Calculated properties

β-SiC by HSE06 -> magnetic moment per atom 0.00 μB per atom
rhombohedral ZnSc8Hf7N16 (zinc scandium hafnium nitride) in R-3m by r²SCAN -> magnetic moment per atom 0.00 μB per atom
trigonal GeTe2 in P-3m1 by rev-vdW-DF2 -> magnetic moment per atom 0.00 μB per atom
monoclinic WSb2 (tungsten antimonide) in C2/m by r²SCAN+rVV10 -> magnetic moment per atom 0.00 μB per atom
Cs2LiTaO4 in Fddd by r²SCANh -> magnetic moment per atom 0.00 μB per atom
monoclinic Pt2MoO4 (platinum molybdenum oxide) in C2/c by r²SCAN -> magnetic moment per atom 0.00 μB per atom
AgGaTeS in Cc by r²SCAN -> magnetic moment per atom 0.00 μB per atom
Cu5CdSn2Te4Se4 in P-42m by GGA-PBEsol -> magnetic moment per atom 0.00 μB per atom